InGe2TaO8 (I-4m2) was studied in DFT-HSE06, where its computed VBM–CBM gap equals 5.2 eV.

tetragonal MoRu2Zn (P4/mmm) was studied in DFT-r2SCAN, where its computed VBM–CBM gap equals 0.0 eV.

monoclinic Y5CuW8O32 (C2) was studied in DFT-HSE06, where its computed VBM–CBM gap equals 1.9 eV.

Hf2VFe5B2 (P4/mbm) was studied in DFT-r2SCAN, where its computed VBM–CBM gap equals 0.0 eV.

KAlBr6 (P1) was studied in DFT-HSE06, where its computed VBM–CBM gap equals 3.3 eV.

orthorhombic GaSF (Pmn2_1) was studied in DFT-HSE06, where its computed VBM–CBM gap equals 4.8 eV.

Within DFT-HSE06, trigonal KTlPaCl6 (P-31c) is found to have a computed VBM–CBM gap of 3.4 eV.

rhombohedral K2TlAsBr6 (R3) was studied in DFT-HSE06, where its computed VBM–CBM gap equals 2.2 eV.

monoclinic C6H11NO (C2/c) was studied in DFT-HSE06, where its computed VBM–CBM gap equals 6.1 eV.

Within DFT-HSE06, AgRhS2 (R-3m) is found to have a computed VBM–CBM gap of 1.6 eV.

orthorhombic CeAcVN4 (Cmcm) was studied in DFT-r2SCAN, where its computed VBM–CBM gap equals 0.0 eV.

Within DFT-HSE06, tetragonal Cs5In(P2Se6)2 (P4_2/m) is found to have a computed VBM–CBM gap of 2.1 eV.

Within DFT-r2SCAN, orthorhombic BaLa3Mg4 (Pmmm) is found to have a computed VBM–CBM gap of 0.0 eV.

Within DFT-HSE06, cubic Rb2AgFeBr6 (Fm-3m) is found to have a computed VBM–CBM gap of 1.5 eV.

tetragonal BeAl2SiN4 (I-42m) was studied in DFT-HSE06, where its computed VBM–CBM gap equals 4.7 eV.

Within DFT-r2SCAN, orthorhombic La4ZnSn3 (Pmm2) is found to have a computed VBM–CBM gap of 0.0 eV.